With r2SCAN+D3(BJ), we obtain for AsS2 (C2/m) an average first-shell bond length around the S site of 2.155 Å.
With r2SCAN meta-GGA, we obtain for monoclinic Lu1 S2 (C2/m) an average first-shell bond length around the S site of 2.580 Å.
With r2SCAN meta-GGA, we obtain for Be2ZnCdS4 (Pm) an average first-shell bond length around the S site of 2.268 Å.
Calculations on Lu2Si2S7 (C2/m) with r2SCAN meta-GGA yield an average first-shell bond length around the S site of 2.116 Å.
With r2SCAN meta-GGA, we obtain for monoclinic Ge2 S7 Sc2 (C2/m) an average first-shell bond length around the S site of 2.210 Å.
Calculations on monoclinic Ba2 S5 Sb2 (P2₁/c) with r2SCAN meta-GGA yield an average first-shell bond length around the S site of 2.531 Å.
With r2SCAN meta-GGA, we obtain for monoclinic Na2 S5 (C2/m) an average first-shell bond length around the S site of 2.723 Å.
With r2SCAN meta-GGA, we obtain for monoclinic Bi1 Ge2 S5 Sb1 (Cm) an average first-shell bond length around the S site of 2.819 Å.
With GGA-PBEsol, we obtain for CuWS4 (P2/c) an average first-shell bond length around the S site of 2.350 Å.
With r2SCAN+rVV10, we obtain for monoclinic Mg1 S4 W1 (C2/c) an average first-shell bond length around the S site of 2.376 Å.
With r2SCAN meta-GGA, we obtain for monoclinic Bi2 S3 (P2₁/m) an average first-shell bond length around the S site of 2.856 Å.
Calculations on monoclinic Bi1 I2 P1 S2 (Pm) with r2SCAN+D3(BJ) yield an average first-shell bond length around the S site of 2.411 Å.